Calculated properties

formula	symmetry	system	method	remark	result
intermetallic NbAl3	I4/mmm	vanadium diffusion via vacancies, substitutional on the Al site, paired with V_Al	PBEsol on r2SCAN geometries	not checked against measurements; an upper bound; activation energies built on it missed their lab check	migration barrier within the (001) plane 1.23 eV; upper bound on the migration barrier for three-dimensional diffusion 1.47 eV; peak energy of the highest impurity–vacancy exchange step, measured from the most strongly bound impurity–vacancy pair 0.95 eV
zincblende GaAs	-	Ag substitutional on Ga (Ag_{Ga}), charge -1, spin 1/2, about C1 symmetry, nucleus: As with 4 Ga at 2.46 to 2.47 Å, 3.96 Å from the atom with the most spin	HSE06	sensitive to the k-mesh; rough, as it's sensitive to the k-mesh	⁷⁵As NQCC -8.03 MHz; η 0.81
ferroelectric orthorhombic HfO2	-	Y-Ta pair (Y_{Hf}–Ta_{Hf}), charge -1, spin 1/2, about C1 symmetry, nucleus: O with 1 Ta at 2.05 Å and 2 Hf at 2.12 to 2.15 Å, 2.05 Å from the atom with the most spin	DD-PBE0 on HSE06 geometries	the electron may be partly the host's own	isotropic ¹⁷O HFCC 3.53 MHz; anisotropic part b of the ¹⁷O hyperfine interaction (A∥ = a_iso + 2b) -4.19 MHz; ¹⁷O nuclear quadrupole coupling e²Qq/h 2.65 MHz; Voronoi atomic spin population ρ 0.043 electrons
rhenium–osmium neutral-atom pair in isolation	-	head-on impact, CM-frame energies, lowest electronic state obtained	scalar-relativistic MP2	not checked against measurements; lacks spin-orbit coupling, which matters here	distance of closest approach at 100 eV 1.204 Å
Al2O3 (amorphous, 7.2 surface OH per nm²)	-	surface O atom (bonded to 2 Al; 4.8 Å below the adsorbate-free surface's top heavy atom) beside the adsorbed product of the step O-H* + InMe3 → O-InMe2* + CH4, θ = 0.90 nm⁻²	HSE06 ΔSCF on r2SCAN+rVV10 geometries	its lab check passed, but had no case like this; one small patch, and a learned potential made the glass; the surface is metastable, as it has a lower form; the product may have lower forms	O 1s BE (vs. E_vac of the adsorbate-free surface, one-point calibration to experiment) 534.64 eV; oxygen 1s core-electron binding energy shift (ΔCEBE) from the same level in the substrate -1.35 eV
gas-phase protolytic release of cyclopentadiene from CpRh(butadiene) by HBr, leaving Rh(CH2CHCHCH2)Br	-	-	transition-state theory with Eckart tunneling on PW6B95-D3(BJ)//ωB97X-D3(BJ)	the same calculation in ωB97M-V missed its lab check on rates	log10 k_HPL at 100 °C (k in cm³/molecule/s) -24.7; log10 k_HPL at 200 °C (k in cm³/molecule/s) -22.4; log10 k_HPL at 300 °C (k in cm³/molecule/s) -20.9; log10 k_HPL at 400 °C (k in cm³/molecule/s) -19.8
4H-SiC	P63mc	vacancy-S pair (V_{Si}–S_{C}), 4H polytype, charge -2, Cs symmetry, atom: the defect's S, with 3 Si as neighbours	PBEsol at r2SCAN's lattice	-	Einstein wavenumber ν̃_E in the stiffest direction with the remaining atoms held fixed 380 cm⁻¹
ferroelectric o-phase (Pca21) HfO2 (001) layer between two grounded Al (111) contacts	-	single-domain film of 8 cation layers, sharp interfaces, fcc Al electrodes strained to the film lattice, P relative to cubic fluorite	PBEsol in Quantum ESPRESSO on r2SCAN+rVV10 geometries	not checked against measurements; the electrode is strained by up to 7.3%	electric field in the film perpendicular to the interfaces (positive in the polarisation direction) 1.0 MV/cm